Calculated properties

Compound; Symmetry; Case; Theory; Result; measured
Mg2SiO4; Pnma; temperature: 300; Boltzmann equation in PET-MAD, on a structure that the potential relaxed and DFT didn't; "coherence fraction κ_C/κ_L at 300 K (MLIP, BTE) 5.02 %; Γ_4ph/Γ_total of heat-carrying modes (300 K, BTE, ML potential) 3.7 %; phonon mean free path at which the normalized cumulative κ_L reaches 0.5 (BTE with an MLFF, T = 300 K) 27.2 nm; lattice thermal conductivity along the a axis at 300 K from the Boltzmann transport equation with a machine learning interatomic potential 12.59 W/mK; MLIP-BTE κ_l ∥ b at 300 K 5.93 W/mK; MLIP-based BTE lattice thermal conductivity along c at 300 K 11.20 W/mK"; thermal conductivity = 3.3 W/(m K) (forsterite, ceramic), thermal conductivity = 3 W/(m K) (forsterite, ceramic, 298 K)
Cd2Zn; Fm-3m; (310) surface; r²SCAN; work function Φ 4.07 eV; -
CuZn₂AlS₄; I-42m, No. 121; -; HSE; atomic volume 19.3 A^3/atom; -
Ca₃Hf₂O₇; Cmc2₁, No. 36; -; HSE; calculated band gap 6.16 eV; -